Calculated properties

At the PBEsol level, diffusion of zinc along the Σ3 (112)[1-10] symmetrical tilt grain boundary in body-centered cubic molybdenum (remark: the same calculation in r2SCAN missed its lab check) shows a segregation energy relative to the most stable site in bulk Mo (negative = favourable) of -0.16 eV.